Simulation summary

clean Si(001)-(2×1) surface, gain peak (mostly the Si-H stretch of SiH bonded to three Si) in the infrared difference spectrum (after less before, reacting groups only, field normal to the surface, 20 cm-1 line width) of the step SiH4(g) → SiH3* + H* (at neighbouring atoms of two dimers in one row (bare Si and bare Ge)), 2.4 nm² surface cell; r2SCAN+rVV10 (remark: the product may have lower forms); harmonic wavenumber 2148 cm-1
α-cristobalite SiO₂(101) surface with 4.9 single silanol groups per nm², band of the rock of NH2 bonded to Hf (one mode per cell) at the reacting site after the step O-HfCl3* + NH3 → O-HfCl2(NH2)* + HCl (earlier: HfCl4 binds at O-H and loses Cl as HCl), 1.6 nm² surface cell; rev-vdW-DF2 (remark: such values missed their lab check in r2SCAN+rVV10; the product may have lower forms); harmonic wavenumber 590 cm-1